Ni(001) coating on Y2Si2O7(110) (thortveitite type)
functional: r2SCAN+rVV10
interfacial distance: 1.93 Å

Ru(0001) coating on AlF3(11−20) (rhombohedral trifluoride type)
functional: r2SCAN+rVV10
interfacial distance: 2.16 Å

Ni(111) coating on WO3(−101) (monoclinic tungsten trioxide type)
functional: r2SCAN+rVV10
interfacial distance: 1.33 Å

Cr(110) coating on HfO2(−111) (baddeleyite structure)
functional: r2SCAN+rVV10
interfacial distance: 1.36 Å

Cr(110) on YTaO4(010) (M′-fergusonite structure)
functional: r2SCAN+rVV10
interfacial distance: 1.46 Å

Pt(001) coating on Y2SiO5(001) (X2 oxyorthosilicate type)
functional: r2SCAN+rVV10
interfacial distance: 2.11 Å

RuAl(110) coating on AlF3(01−12) (rhombohedral trifluoride type)
functional: r2SCAN+rVV10
interfacial distance: 2.15 Å

RuAl(110) on Y2O3(110) (bixbyite structure)
functional: r2SCAN+rVV10
interfacial distance: 2.14 Å